formula & symmetry & system & theory & remark & result & expt. \\
\hline
BaAl2S4 (100) & P4/nbm & 15.3 Å film & HSE & - & computed band gap 4.56 eV & bulk BaAl2S4 (cubic, Pa-3): band gap = 4.1 eV \\
Pb2O3 & R-3 & (11-20) surface, 8.6 Å film & GGA-PBEsol & - & electron affinity 4.87 eV & - \\
Co2PdAl3 & P4/mmm & neutral cobalt vacancy, 24-atom cell, from the pure elements & GGA-PBEsol & - & formation energy 1.47 eV & - \\
Au2BrI & P42cm & nanosheet, 4 layers & optB88-vdW & doubtful & electron affinity 3.39 eV & - \\
NiAs-type ScTe (11-20) & - & 14.1 Å film & MACE-MPA-0 (machine-learned potential) & - & surface energy 0.67 J/m2 & - \\
Ni2Mo3O8 & P63mc & antimony substituting for nickel (6-fold site), 1 in 4 & GGA-PBEsol & doubtful: the cells may differ in a second way, such as a distortion that only some of them made, so their differences needn't come from the stated change & largest spin moment on one atom 1.453 μB & - \\
ScZr9In2 & P4/mmm & neutral zirconium vacancy (site 3 of 4), 24-atom cell, from the pure elements & GGA-PBEsol & - & formation energy 1.91 eV & - \\
As8Te3 & C2/m & neutral arsenic vacancy (site 4 of 4), 33-atom cell, Te-rich & HSE06+D3(BJ) & doubtful: it includes the strain energy of another functional's geometry & formation energy 2.24 eV & - \\